DFT results

Calculations on an O atom (bonded to 2 In, 1 Ga and 1 Zn; to 1 In, 1 Ga and 1 Zn without the defect; 3.41 Å from the defect) at interstitial H (charge +1; as a hydroxyl; nearest metals Zn at 2.6 Å, In at 2.6 Å, In at 2.7 Å, Ga at 3.3 Å and Ga at 3.6 Å) in low-density amorphous InGaZnO4 (4.75 g/cm³) with r2SCAN (remark: not checked against measurements; a learned potential made the glass; includes a lasting rearrangement of the glass; without the cell's charged background, about 0.2 eV higher per unit of positive charge; with the core hole its sign may differ) yield an initial-state O 1s binding-energy shift (relative to its element's mean in the defect-free film) of 0.19 eV and an initial-state O 1s binding-energy shift (relative to the same atom without the defect) of 0.50 eV.

Calculations on the reaction OH* → H* + O* on Ni/Si-terminated NiSi(010) (axes b < a < c) with RPBE//rev-vdW-DF2 (remark: not checked against measurements) yield a reaction energy (each species adsorbed separately) of -0.38 eV.

Calculations on the gas-phase reaction AuMe(SMe2) → AuMe + Me2S with a collision-limit estimate on CCSD(T)//PBE0-D3(BJ) (remark: not checked against measurements) yield a log10 of an upper bound on the high-pressure rate constant in s⁻¹ (200 °C) of 3.1, a log10 of an upper bound on the high-pressure rate constant in s⁻¹ (300 °C) of 5.5 and a log10 of an upper bound on the high-pressure rate constant in s⁻¹ (400 °C) of 7.2.

With RPBE//r2SCAN+rVV10, we obtain for the removal of one surface atom as NH3(g) on AlN(10-10), with one NH2 on each top Al and one H on each top N, after adsorbing 2.2 HCl per nm² (0.93 nm² surface cell) (remark: not checked against measurements; an upper bound) a removal energy (at the easiest site found, with any ligands taken from the surface) of 0.23 eV.

With r2SCAN on r2SCAN+rVV10 geometries, we obtain for a Nb atom (bonded to 5 Cl) of gaseous niobium pentachloride (NbCl5) (isolated gas-phase molecule) a Bader charge of Nb (ground state) of 2.35 e and a Bader charge of Nb (with the core hole, counting its charge) of 2.10 e.

With HSE06 ΔSCF on r2SCAN+rVV10 geometries, we obtain for an N atom (in a molecule with no bond to the surface; bonded to 2 C and Si; accepting an H bond from O) of intact adsorbed SiMe3(NMe2) on non-crystalline SiO2 carrying 4.1 OH per nm² of surface (adsorbed at a surface density of 0.69 × 10¹⁴ per cm²) (remark: its lab check passed, but had no case like this; one small patch, and a learned potential made the glass; the surface is metastable, as it has a lower form) a core-level N 1s binding energy (from the vacuum level of the adsorbate-free surface, calibrated to one measured line) of 404.55 eV.

Calculations on the etch step (*Si)SiI3 → *SiI + SiI2(g) (SiI2 leaving) on H/Si(111) at a coverage of one H on every top-layer Si atom (1.15 nm² surface cell) with transition-state theory on r2SCAN+rVV10 (remark: this method missed its lab check on barriers) yield a log10 of the rate constant of crossing the barrier in s⁻¹ (25 °C) of -12.2, a log10 of the rate constant of crossing the barrier in s⁻¹ (250 °C) of -1.4 and a log10 of the rate constant of crossing the barrier in s⁻¹ (600 °C) of 4.4.

Calculations on Ru interstitial in a-Si4O5N2 (total charge 0, sample mean over the set of cells) with PBEsol on r2SCAN geometries (remark: not checked against measurements; a learned potential made the glass) yield a barrier to migrate 10 Å from its lowest site of 3.23 eV.

With transition-state theory on rev-vdW-DF2//r2SCAN+rVV10, we obtain for the reaction Ge-H* + PH3 → Ge-PH2* + H2 on Ge(100)-(2×1) with two H per dimer, one on each dimer atom (surface cell area 1.28 nm², p = 10 Pa) (remark: this method missed its lab check on sticking probabilities; with estimated vibrations) a log10 of the rate constant of the reaction from the adsorbed state in s⁻¹ (250 °C) of -5.9.

Calculations on AlH3(N(CH3)3) adsorbed on Ir(111) precovered with 11.6 F per nm² (surface cell area 1.03 nm²) with RPBE//rev-vdW-DF2 (remark: the same calculation in rev-vdW-DF2 missed its lab check on clean surfaces; it may split as it lands) yield an adsorption energy (negative if bound) of -5.17 eV.

Calculations on Rh(Me-amd)(CO)2 adsorbed on Rh(111) (Me-amd: N,N'-dimethylacetamidinate) with detailed balance with unit sticking on r2SCAN+rVV10//rev-vdW-DF2 (remark: the same calculation in rev-vdW-DF2 missed its lab check on binding energies; the slab's lower magnetic state isn't used) yield a log10 of the desorption rate constant in s⁻¹ (200 °C) of -24.3, a log10 of the desorption rate constant in s⁻¹ (300 °C) of -16.5 and a log10 of the desorption rate constant in s⁻¹ (400 °C) of -11.1.

With RPBE, we obtain for O solute in the Σ19 (331)/[1-10] symmetrical tilt grain boundary of fcc Cu (1 solute atom per 1.11 nm²) (remark: the same calculation in r2SCAN missed its lab check) a segregation energy from an interstitial site in bulk Cu (negative if bound) (most stable site) of -0.89 eV.

With rev-vdW-DF2//r2SCAN+rVV10, we obtain for the reaction [C6H6N]* + MoCl5 → Cl* + [C6H6N]MoCl4 at a full inhibitor layer of aniline (bound by aniline + OH* → C6H6N* + H2O; 4.2 per nm²), less one molecule per cell, on non-crystalline HfO2 with 6.7 surface OH groups per square nanometer (1.19 nm² supercell) (remark: not checked against measurements; one patch of a glass that a learned potential made) a transition-state energy (relative to the separated reactants) of -0.42 eV, an activation barrier (from the adsorbed state) of 0.74 eV and a reaction energy (from the separated reactants to the separated products) of -0.79 eV.

With B2GP-PLYP-D3(BJ)//ωB97X-D3(BJ), we obtain for the gas-phase dissociative electron attachment e⁻ + EtNH2 → CH2NH2⁻ + CH3 (parent molecule: ethylamine) (remark: not checked against measurements) a thermochemical threshold energy at 0 K of 4.00 eV.

Calculations on AlF adsorbed on Ru(0001) with detailed balance with unit sticking on r2SCAN+rVV10//rev-vdW-DF2 (remark: the same calculation in rev-vdW-DF2 missed its lab check on binding energies) yield a log10 of the desorption rate constant in s⁻¹ (200 °C) of -20.1, a log10 of the desorption rate constant in s⁻¹ (300 °C) of -13.9 and a log10 of the desorption rate constant in s⁻¹ (400 °C) of -9.6.

Calculations on an O atom (bonded to 1 Ga and 3 Zn; 3.23 Å from the defect) at an O vacancy (charge +2; the missing O was bonded to 1 Ga and 3 Zn; nearest metals Zn at 2.2 Å, Ga at 2.5 Å, Zn at 2.6 Å, Zn at 2.7 Å and Zn at 3.4 Å) in amorphous indium gallium zinc oxide with an atomic ratio of In:Ga:Zn = 1:3:6 with r2SCAN (remark: such values missed their lab check; a learned potential made the glass) yield a quadrupole coupling C_Q of ¹⁷O of -3.33 MHz and a field-gradient asymmetry η of 0.65.